Calculated properties

corundum-type In2O3, +1.5% (11-20) biaxial strain by DFT-HSE06 -> calculated smallest direct gap 2.589 eV; vs experimental value: unstrained In2O3 (cubic, Ia-3): band gap = 2.8 eV (direct)
GaAlPBi (Pmm2), constrained to the GaAlPSb lattice by sX-LDA (remark: doubtful: the gap is so narrow that the bands may be crossed or inverted) -> calculated smallest direct gap 0.092 eV
Rb2BeCdAs2 (P-4m2) by PBEsol+SOC -> calculated smallest direct gap 0.345 eV
NaCaLaBr6 (P3) by DFT-HSE06 -> calculated smallest direct gap 5.070 eV, shear modulus (Hill average) 13.38 GPa, Young's modulus (Hill average) 35.33 GPa, elastic constant C11 46.54 GPa, elastic constant C12 21.27 GPa, elastic constant C13 28.65 GPa
LuTaN2O (Pmc21) by DFT-HSE06 -> calculated smallest direct gap 3.119 eV
ScAlN2 (R-3m), under 7.5 GPa pressure by mBJ -> calculated smallest direct gap 3.425 eV
Cs3LiMoWO8 (P3m1) by DFT-r2SCAN -> calculated smallest direct gap 4.844 eV
Ca2TaNO3 (Cmcm), on the lattice of Sr2TaNO3 by DFT-r2SCAN -> calculated smallest direct gap 1.312 eV
YAgOS (R-3m), constrained to the YAgOSe lattice by evGW0@r²SCAN -> calculated smallest direct gap 1.879 eV
Pb6ZnTe7 (I4/mmm) by DFT-PBEsol -> calculated smallest direct gap 0.714 eV
ZrSi3C4 (P-4m2) by DD-RSH-CAM -> calculated smallest direct gap 1.764 eV
Sr2SSe (P4/mmm), -0.75% (110) biaxial strain by GLLB-SC -> calculated smallest direct gap 4.611 eV